SrCu2O2 (#141), (001) plane strained biaxially by +3%
functional: rigid-ion Morse (force field)
remark: doubtful: it relaxed to a cell whose proportions differ from the given one's by over 8%
energy difference ΔE with respect to the unstrained lattice: 6.476 meV/atom
mean biaxial stress (tension positive): 2.330 GPa